InAlP<sub>2</sub> (P-4m2) doped with beryllium to 6.8×10²⁰ cm⁻³ (6.25% of the indium sites), ordered alloy, periodically repeated neutral dopants, lattice constants fixed at the undoped r2SCAN values, no SOC by LAK on r2SCAN geometries (remark: the same calculation in HSE06 missed its lab check) => optical effective mass m*<sub>opt</sub> (undoped host, rigid bands, same hole concentration) 0.700 m0, unscreened ħω_p (undoped host, rigid bands, same hole concentration) 1.16 eV
polar orthorhombic hafnium oxide (Pca2<sub>1</sub>), Mg<sub>Hf</sub>–Mg<sub>Hf</sub>, charge -1, spin 1/2, about C1 symmetry, nucleus: O with 3 Hf at 2.12 to 2.21 Å and 1 Mg at 2.16 Å, 2.99 Å from the atom with the most spin by HSE06 (remark: this charge is never the stable one; the electron may be partly the host's own) => l = 1 component of the spin population in the atom's PAW sphere 0.017 electrons